Simulation summary

formula, space group, system, functional, remark, result
W2Mo7Se5S61(001) slab, P1, against: water, "band alignment (HSE06, as a correction to r²SCAN+rVV10)", -, height of the HSE06 conduction band edge above the water reduction level at pH 7 0.23 eV; HSE06 driving force for water oxidation at pH 7 0.91 eV; limiting overpotential available for splitting neutral water on the most stable crystal face at the HSE06 level 0.23 eV
SiH(0001) slab, P-3m1, -, "band alignment (HSE06, as a correction to r²SCAN+rVV10)", -, height of the HSE06 conduction band edge above the water reduction level at pH 7 1.19 eV; HSE06 driving force for water oxidation at pH 7 0.32 eV; limiting overpotential available for splitting neutral water on the most stable crystal face at the HSE06 level 0.32 eV
α-ZnP2(001) slab, -, -, "band alignment (HSE06, as a correction to r²SCAN+rVV10)", -, height of the HSE06 conduction band edge above the water reduction level at pH 7 0.83 eV; HSE06 driving force for water oxidation at pH 7 0.07 eV; limiting overpotential available for splitting neutral water on the most stable crystal face at the HSE06 level 0.07 eV
SrCdGeS4(110) slab, Ama2, against: water, "band alignment (HSE06, as a correction to r²SCAN+rVV10)", -, height of the HSE06 conduction band edge above the water reduction level at pH 7 0.52 eV; HSE06 driving force for water oxidation at pH 7 1.60 eV; limiting overpotential available for splitting neutral water on the most stable crystal face at the HSE06 level 0.52 eV
Li2ZnGeSe2S2(010) slab, Pmn21, against: water, "band alignment (HSE06, as a correction to r²SCAN+rVV10)", -, height of the HSE06 conduction band edge above the water reduction level at pH 7 0.84 eV; HSE06 driving force for water oxidation at pH 7 1.00 eV; limiting overpotential available for splitting neutral water on the most stable crystal face at the HSE06 level 0.84 eV
SiAsS(001) slab, Pnna, against: water, "band alignment (HSE06, as a correction to r²SCAN+rVV10)", -, height of the HSE06 conduction band edge above the water reduction level at pH 7 0.65 eV; HSE06 driving force for water oxidation at pH 7 0.95 eV; limiting overpotential available for splitting neutral water on the most stable crystal face at the HSE06 level 0.65 eV
ScAl7P8(10-10) slab, P3m1, against: water, "band alignment (HSE06, as a correction to r²SCAN+rVV10)", about 0.5 eV more on a face of like energy, height of the HSE06 conduction band edge above the water reduction level at pH 7 0.21 eV
Mg4CdS5(310) slab, I4/m, "atoms: as cut, against: water", "band alignment (HSE06, as a correction to r²SCAN+rVV10)", -, height of the HSE06 conduction band edge above the water reduction level at pH 7 1.93 eV; HSE06 driving force for water oxidation at pH 7 -0.07 eV; HSE06 minimum band-edge margin for overall water splitting at neutral pH -0.07 eV